rhombohedral bismuth triselenide, $\mathrm{Ti_{Bi}}$ defect; DFT-HSE06 (remark: spin-orbit coupling matters here, and is left out; less sure for a partly filled d or f shell; this method missed its lab check); charge-state transition level (1+/0) referenced to the VBM: 0.54 eV; charge-state transition level (1+/0) under the CBM: 0.30 eV
GaAlSb$_2$ [P-4m2, tetragonal], $\mathrm{W_{Al}}$ defect, chemically ordered alloy; DD-RSH-CAM (remark: spin-orbit coupling matters here, and is left out; less sure for a partly filled d or f shell); charge-state transition level (1+/0) referenced to the VBM: 0.58 eV; charge-state transition level (1+/0) under the CBM: 0.58 eV
sphalerite (zinc(II) sulfide), $\mathrm{Ti_{Zn}}$ defect, total magnetic moment 1 μB for q = +1 and 2 μB for q = 0; DFT-r2SCAN (remark: this method missed its lab check); charge-state transition level (1+/0) referenced to the VBM: 1.51 eV; charge-state transition level (1+/0) under the CBM: 1.20 eV
θ-aluminium oxide [C2/m, monoclinic], $\mathrm{N_{O}}$–$\mathrm{N_{O}}$, most favourable atomic arrangement for each defect charge; DFT-HSE06 (remark: its two charges lie on unlike sites or axes; not checked against measurements); charge-state transition level (2+/0) referenced to the VBM: 1.55 eV; linear pressure coefficient of ε(+2/0) − E$_{VBM}$: -10 meV/GPa; ∂(E$_{CBM}$ − ε(+2/0))/∂P: 55 meV/GPa
indium(III) nitride, $\mathrm{Pt_{i}}$ defect; r2SCAN with HSE06 band edges (remark: an unsure finite-size correction; a lower state may be missing; spin-orbit coupling matters here, and is left out; less sure for a partly filled d or f shell; this method missed its lab check); charge-state transition level (2+/1+) referenced to the VBM: 0.38 eV; charge-state transition level (2+/1+) under the CBM: 0.30 eV
wurtzite cadmium(II) selenide [P6$_3$mc, hexagonal], $\mathrm{Sc_{Cd}}$ defect; HSE06 + a hydrogenic model with r2SCAN's band mass (remark: spin-orbit coupling matters here, and is left out; less sure for a partly filled d or f shell; this method missed its lab check); charge-state transition level (1+/0) referenced to the VBM: 1.57 eV; charge-state transition level (1+/0) under the CBM: 0.02 eV
Ge atom dissolved interstitially in amorphous Ta$_2$O$_5$, average of the lowest-energy sites of the cells; HSE06 on r2SCAN geometries (remark: not checked against measurements; a learned potential made the glass); charge-state transition level (2+/0) referenced to the VBM: 4.05 eV
rhombohedral yttrium oxide fluoride [R-3m, rhombohedral], $\mathrm{Cr_{Y}}$ defect; DD-RSH-CAM (remark: less sure for a partly filled d or f shell; the carriers may be the host's own; a charge may not be stable; the host's gap may be too wide; this method missed its lab check); charge-state transition level (3+/2+) referenced to the VBM: 0.97 eV; charge-state transition level (3+/2+) under the CBM: 7.56 eV; charge-state transition level (1-/2-) referenced to the VBM: 7.44 eV; charge-state transition level (1-/2-) under the CBM: 1.08 eV; charge-state transition level (2-/3-) referenced to the VBM: 8.03 eV; charge-state transition level (2-/3-) under the CBM: 0.49 eV